{"formula": "amorphous In-Ga-Zn oxide (In:Ga:Zn = 3:1:2)", "case": "O atom (bonded to 3 In and 1 Ga; 3.78 Å from the defect) at interstitial H (charge -1; as H on metal; nearest metals Zn at 1.8 Å, In at 1.8 Å, Ga at 2.3 Å, Zn at 2.6 Å and In at 3.5 Å)", "xc": "r2SCAN meta-GGA", "remark": "such values missed their lab check; a learned potential made the glass; usually not the lowest form at this charge", "NQCC C_Q for ¹⁷O [MHz]": 2.28, "electric field gradient asymmetry parameter": 0.07}
{"formula": "low-density non-crystalline InGaZnO₄ (mass density 4.75 g/cm³)", "case": "O atom (neighbours Zn at 1.92 Å (which has 4 O), In at 2.01 Å (5 O), In at 2.19 Å (2 O); 3.15 Å from the defect) at an O vacancy holding one H (charge -1; as H on metal; the missing O was bonded to 2 In and 1 Ga; nearest metals Ga at 1.9 Å, In at 2.0 Å, In at 3.1 Å, Zn at 3.1 Å and In at 3.8 Å)", "xc": "LAK on r2SCAN geometries", "remark": "such values missed their lab check; a learned potential made the glass; it may ionize in a larger cell; metals trap two of the electrons, and in HSE06 such forms are almost never as stable as charge +1", "NQCC C_Q for ¹⁷O [MHz]": 4.13, "electric field gradient asymmetry parameter": 0.62}